Simulation summary

Calculations on CuGaSeS (space group I2_12_12_1, #24) with BSE on r²SCAN yield a linear dichroism at the S 1s absorption edge of 0.06 Mb and an energy of the first S K-edge peak below the conduction band minimum (BSE) of -0.3 eV.

With BSE on r²SCAN, we obtain for Tl5Nb2S4Br9 (space group Immm, #71) a linear dichroism at the S 1s absorption edge of 0.68 Mb and an energy of the first S K-edge peak below the conduction band minimum (BSE) of 2.2 eV.

Calculations on AgAlSeS (space group I2_12_12_1, #24) with BSE on r²SCAN yield a linear dichroism at the S 1s absorption edge of 0.09 Mb and an energy of the first S K-edge peak below the conduction band minimum (BSE) of -1.0 eV.

Calculations on Na2SiOS2 (space group Cmc2_1, #36) with BSE on r²SCAN yield a linear dichroism at the S 1s absorption edge of 0.25 Mb and an energy of the first S K-edge peak below the conduction band minimum (BSE) of -0.5 eV.

With BSE on r²SCAN, we obtain for Na2In2GeS6 (space group Cc, #9) a linear dichroism at the S 1s absorption edge of 0.38 Mb and an energy of the first S K-edge peak below the conduction band minimum (BSE) of 0.7 eV.

With BSE on r²SCAN, we obtain for As2Se2S (space group C2/m, #12) a linear dichroism at the S 1s absorption edge of 0.14 Mb and an energy of the first S K-edge peak below the conduction band minimum (BSE) of -0.6 eV.

With BSE on r²SCAN, we obtain for CdGaSbS (space group R3m, #160) a linear dichroism at the S 1s absorption edge of 0.06 Mb and an energy of the first S K-edge peak below the conduction band minimum (BSE) of -1.5 eV.

With BSE on r²SCAN, we obtain for Sn4Se3S (space group Pmn2_1, #31) a linear dichroism at the S 1s absorption edge of 0.06 Mb and an energy of the first S K-edge peak below the conduction band minimum (BSE) of -1.4 eV.

With BSE on r²SCAN, we obtain for orthorhombic InS (space group Pnnm) a linear dichroism at the S 1s absorption edge of 0.16 Mb and an energy of the first S K-edge peak below the conduction band minimum (BSE) of -0.5 eV.